Simulation summary

LiZn [Pm-3m] by revPBE => DOS within ~0.2 eV of EF 0.303 states/eV per atom, mean magnitude of the group velocity on the Fermi surface 10.54 10⁵ m/s
S2 W1, Mo atom occupying a W lattice site in a sheet, 1-in-12 replacement by PBE => IP 5.7 eV